When orthorhombic ordered IrRh$_{2}$Al$_{1.5}$Ga$_{1.5}$ (space group Pmmm) (+1.6% strain applied along the [100] axis) is calculated with GGA-PBEsol, the volume is 13.4 Å³ per atom.

We ran MACE-MPA-0 (machine-learned potential) on orthorhombic Zn$_{5}$CdGeO$_{8}$ (space group Immm) and found that its volume is 11.3 Å³ per atom.

We ran WC on cubic ScTaMoIr (space group F$\bar{4}$3m) and found that its volume is 16.2 Å³ per atom.

We ran PET-MAD-S 1.6 (machine-learned potential) on rhombohedral MgHg$_{2}$Be$_{2}$Te$_{5}$ (space group R3m) (1 GPa) and found that its volume is 29.2 Å³ per atom.

We ran r²SCAN on hexagonal La$_{3}$CuTiS$_{7}$ (space group P6$_{3}$) and found that its volume is 23.1 Å³ per atom.

We ran GGA-PBEsol on orthorhombic CuAlF$_{5}$ (space group Immm) and found that its volume is 11.6 Å³ per atom.

When orthorhombic UVC$_{2}$ (space group Pnma) (+2.25% strain applied along the [001] axis) is calculated with r²SCAN, the volume is 12.0 Å³ per atom.

When orthorhombic C$_{2}$Cl$_{4}$N$_{3}$P (space group Cmcm) (-0.75% (010) biaxial strain) is calculated with r2SCAN+D4, the volume is 19.2 Å³ per atom.